Au3SI (#160) was studied in rev-vdW-DF2, where its net magnetic moment μ equals 0.0 μB per atom.
Within DFT-r2SCAN, Li6BeMoO6F2 (#225) is found to have a net magnetic moment μ of 0.0 μB per atom.